- wurtzite magnesium telluride: r2SCAN average electron effective mass 0.19 m₀
- WSSe in P-6m2, hexagonal, under biaxial strain of +1% in the (0001) plane, other dimensions fixed: rev-vdW-DF2 average electron effective mass 0.44 m₀